First-principles data

Calculations on As2Pd8S (#12) with r2SCAN yield a Pd 4d orbital occupancy per atom of 9.2, an occupied Pd 4d band center relative to the Fermi level of -2.99 eV, an As 4s orbital occupancy per atom of 1.6, an occupied As 4s band center relative to the Fermi level of -12.37 eV, an As 4p orbital occupancy per atom of 3.4 and an occupied As 4p band center relative to the Fermi level of -5.19 eV.
Calculations on SrScMgPt2 (I-4m2) with r2SCAN yield a Sc 3d orbital occupancy per atom of 1.9, an occupied Sc 3d band center relative to the Fermi level of -2.40 eV, a Pt 5d orbital occupancy per atom of 9.3 and an occupied Pt 5d band center relative to the Fermi level of -3.42 eV.
Calculations on AlGaHgTe4 (#82) with r2SCAN+rVV10 yield a Hg 5d orbital occupancy per atom of 10, a barycentre of the filled part of the Hg 5d band referenced to the valence band edge Ev of -6.76 eV, a Ga 4s orbital occupancy per atom of 1.2, a barycentre of the filled part of the Ga 4s band referenced to the valence band edge Ev of -6.90 eV, a Ga 4p orbital occupancy per atom of 1.9 and an Al 3p orbital occupancy per atom of 1.9.
Calculations on Ru2Si (Pnma) with r2SCAN yield a Ru 4d orbital occupancy per atom of 7.4, an occupied Ru 4d band center relative to the Fermi level of -2.86 eV, a Si 3p orbital occupancy per atom of 2.6 and an occupied Si 3p band center relative to the Fermi level of -4.54 eV.
With r2SCAN, we obtain for CaCu (P21/m) a Cu 3d orbital occupancy per atom of 9.9 and an occupied Cu 3d band center relative to the Fermi level of -3.04 eV.
With r2SCAN, we obtain for CoGa8Ho2 (#123) a Ho 5d orbital occupancy per atom of 2.6, an occupied Ho 5d band center relative to the Fermi level of -2.98 eV, a Co 3d orbital occupancy per atom of 8.0, an occupied Co 3d band center relative to the Fermi level of -1.83 eV, a Ga 4s orbital occupancy per atom of 1.1 and an occupied Ga 4s band center relative to the Fermi level of -6.49 eV.
With r2SCAN, we obtain for CuLaNiSn2 (#129) a Cu 3d orbital occupancy per atom of 9.7, an occupied Cu 3d band center relative to the Fermi level of -3.12 eV, a Sn 5s orbital occupancy per atom of 1.4, an occupied Sn 5s band center relative to the Fermi level of -7.69 eV, a Sn 5p orbital occupancy per atom of 3.0 and an occupied Sn 5p band center relative to the Fermi level of -2.83 eV.
With r2SCAN, we obtain for Rb2H2P2O6·2H2O (#14) an O 2p orbital occupancy per atom of 5.0 and a barycentre of the filled part of the O 2p band referenced to the valence band edge Ev of -2.99 eV.